Calculated properties

wurtzite CdS (space group P63mc), Re on Cd's site
functional: r2SCAN+rVV10 with HSE06 band edges
remark: spin-orbit coupling matters here, and is left out; less sure for a partly filled d or f shell; an unsure finite-size correction
(3+/2+) level relative to the valence band maximum: 0.48 eV
(3+/2+) level's depth below the conduction band minimum: 1.74 eV

wurtzite AlN, Se-on-N substitution (SeN), spin magnetic moments of 0 and 1 μB in charge states +1 and 0, respectively
functional: HSE06 hybrid DFT
(+/0) level relative to the valence band maximum: 5.20 eV
(+/0) level's depth below the conduction band minimum: 0.40 eV

cubic BP, Pt at an interstitial site (Pt_i)
functional: G0W0 from r2SCAN + r2SCAN relaxation energies
remark: a lower state may be missing; spin-orbit coupling matters here, and is left out; less sure for a partly filled d or f shell; a charge may not be stable; an unsure finite-size correction; not converged with the cell's size; not checked against measurements
(2+/+) level relative to the valence band maximum: 0.13 eV

O adatom on a freestanding SnO monolayer
functional: r2SCAN+rVV10+SOC
remark: at one charge the adatom has sunk in, nearly as a split interstitial; such values missed their lab check
(0/2-) level relative to the valence band maximum: 2.28 eV
(0/2-) level's depth below the conduction band minimum: 1.13 eV
(0/-2) charge transition level relative to the vacuum level: -3.58 eV

diamond cubic Si (space group Fd-3m), interstitial C, net spin 1 μB at charge +1 and 0 μB at charge 0
functional: r2SCAN meta-GGA
remark: this method missed its lab check
(+/0) level relative to the valence band maximum: 0.13 eV
(+/0) level's depth below the conduction band minimum: 0.65 eV
experiment: Si (Fd-3m): defect level above the valence band 0.28 eV (for C, donor, interstitial carbon (split-interstitial)), defect level below the conduction band 0.9 eV (for C, donor (+/0), interstitial)

CuAu-ordered Ga0.5Al0.5As, Fe at an interstitial site (Fe_i), chemically ordered alloy
functional: DD-RSH-CAM
remark: a lower state may be missing; a less sure level; may be too deep; less sure for a partly filled d or f shell; this method missed its lab check
(+/0) level relative to the valence band maximum: 1.94 eV
(+/0) level's depth below the conduction band minimum: 0.07 eV

monoclinic ZrO2 (space group P21/c), interstitial O, net spin 0 μB at charge 0 and 1 μB at charge -1
functional: HSE06 hybrid DFT
remark: one charge is never the lowest (negative U)
(0/-) level relative to the valence band maximum: 2.95 eV
(0/-) level's depth below the conduction band minimum: 2.34 eV

WO3 (space group P21/c), interstitial Pd
functional: r2SCAN with HSE06 band edges
remark: a lower state may be missing; less sure for a partly filled d or f shell; a charge may not be stable; the host's gap is unsure
(4+/3+) level relative to the valence band maximum: 1.73 eV
(4+/3+) level's depth below the conduction band minimum: 1.38 eV
(3+/2+) level relative to the valence band maximum: 1.92 eV
(3+/2+) level's depth below the conduction band minimum: 1.19 eV

S on Se's site in free-standing monolayer GeSe (puckered)
functional: r2SCAN+rVV10+SOC
remark: the same atoms are lower as another defect; an unsure charge correction; such values missed their lab check
(0/2-) level relative to the valence band maximum: 2.10 eV
(0/2-) level's depth below the conduction band minimum: -0.53 eV
(0/-2) charge transition level relative to the vacuum level: -2.87 eV

luzonite Ga0.75Al0.25As, Re-on-Al substitution (ReAl), chemically ordered alloy
functional: HSE06 hybrid DFT
remark: spin-orbit coupling matters here, and is left out; less sure for a partly filled d or f shell; a charge may not be stable
(0/-) level relative to the valence band maximum: 1.66 eV
(0/-) level's depth below the conduction band minimum: 0.01 eV

wurtzite GaN, Cd-Cd pair (CdGa–CdGa), spin magnetic moments of 3 and 2 μB in charge states +1 and 0, respectively
functional: HSE06 hybrid DFT
remark: the spin is unsure
(+/0) level relative to the valence band maximum: 0.07 eV
(+/0) level's depth below the conduction band minimum: 3.14 eV

corundum (Al2O3), Na-on-Al substitution (NaAl), spin magnetic moments of 1 and 0 μB in charge states -1 and -2, respectively
functional: HSE06 hybrid DFT
(-/2-) level relative to the valence band maximum: 1.52 eV
(-/2-) level's depth below the conduction band minimum: 6.59 eV

extra Y atom in OSG (SiCOH) with a CH3:Si ratio of 1:3, cell average, taking the minimum-energy configuration from each cell
functional: DD-PBE0 on r2SCAN geometries
remark: not checked against measurements; the glass is a bond-switching model
(2+/+) level relative to the valence band maximum: 4.25 eV
(+/0) level relative to the valence band maximum: 7.14 eV

tetragonal ordered Ga0.5Al0.5Sb (space group P-4m2), Ir-on-Al substitution (IrAl), chemically ordered alloy
functional: HSE06 hybrid DFT
remark: spin-orbit coupling matters here, and is left out; less sure for a partly filled d or f shell; a charge may not be stable
(-/2-) level relative to the valence band maximum: 1.05 eV
(-/2-) level's depth below the conduction band minimum: 0.04 eV

Hf on Mo's site beside O on S's site in free-standing monolayer 2H-MoS2
functional: HSE06 hybrid DFT
remark: such values missed their lab check
(+/0) level relative to the valence band maximum: -0.03 eV
(+/0) level's depth below the conduction band minimum: 2.25 eV
(+1/0) charge transition level relative to the vacuum level: -6.40 eV
(0/-) level relative to the valence band maximum: 0.93 eV
(0/-) level's depth below the conduction band minimum: 1.30 eV
(0/-1) charge transition level relative to the vacuum level: -5.45 eV

4H-CSi (space group P63mc), vacancy-Mg pair (VSi–MgSi), at the h site of Si and the k site of Si, spin moment 2 μB in charge state -2 and 3 μB in charge state -3
functional: r2SCAN meta-GGA
remark: the same atoms are lower as another defect; the spin is unsure; may be a broken-symmetry spin state; the pair isn't bound at some charges; this method missed its lab check
(2-/3-) level relative to the valence band maximum: 1.77 eV
(2-/3-) level's depth below the conduction band minimum: 0.84 eV